Simulation summary

1. Li$_2$PaPuSe$_4$ [P2/m]: r2SCAN net magnetic moment μ 0.9 μB/atom
2. Cl$_6$KRbRh [P312]: r²SCAN+rVV10 net magnetic moment μ 0.0 μB/atom
3. Na3Hg2F8 [C2/m]: r2SCAN net magnetic moment μ 0.1 μB/atom
4. Hf3Co2IrGa3 [P-62m]: r2SCAN net magnetic moment μ 0.0 μB/atom
5. Fe$_4$Ni$_7$Pd [P-1]: r2SCAN net magnetic moment μ 1.4 μB/atom
6. Li3MnSb4O12 [P1]: r²SCAN+U net magnetic moment μ 0.0 μB/atom
7. AcF$_8$Li$_2$U [I-4]: r²SCAN+U net magnetic moment μ 0.2 μB/atom
8. BaSr2Y2Cu2PtO10 [Cm]: r²SCAN+U net magnetic moment μ 0.0 μB/atom
9. LiFe3Cl9 [Cc]: r²SCAN+U+rVV10 net magnetic moment μ 0.0 μB/atom
10. VCu2Zn3 [P4/mmm]: r2SCAN net magnetic moment μ 0.0 μB/atom
11. NaAgMnBr6 [P312]: r²SCAN+U+rVV10 net magnetic moment μ 0.0 μB/atom
12. F$_5$OTi$_2$ [Imm2]: r²SCAN+U net magnetic moment μ 0.1 μB/atom
13. Ag3HfF8 [Pm-3m]: r2SCAN net magnetic moment μ 0.1 μB/atom
14. Cl$_8$NpSn$_2$Tl [P-1]: r²SCAN+U net magnetic moment μ 0.3 μB/atom
15. AuCr$_3$O$_8$ [C2/m]: r²SCAN+U net magnetic moment μ 0.0 μB/atom
16. CuF$_{12}$Rb$_2$Zn$_3$ [P2$_1$/m]: r2SCAN net magnetic moment μ 0.1 μB/atom
17. Cl$_8$CrIn$_3$Li$_3$ [C2/m]: r²SCAN+U net magnetic moment μ 0.3 μB/atom
18. GdO$_4$Ru [C2/c]: r2SCAN net magnetic moment μ 0.0 μB/atom
19. Fe2TiCl8 [C2/m]: r²SCAN+U+rVV10 net magnetic moment μ 0.0 μB/atom
20. Co$_2$Sc$_5$Zn [I4/mcm]: r2SCAN net magnetic moment μ 0.0 μB/atom
21. Ca$_{12}$Sr$_3$Y [P4/mmm]: r2SCAN net magnetic moment μ 0.0 μB/atom
22. As$_2$CaFePd [I-4m2]: r2SCAN net magnetic moment μ 0.0 μB/atom
23. Cl$_8$Co$_2$CsPu [R32]: r²SCAN+U+rVV10 net magnetic moment μ 0.1 μB/atom
24. Au$_6$HfTi$_2$ [C2/m]: r2SCAN net magnetic moment μ 0.0 μB/atom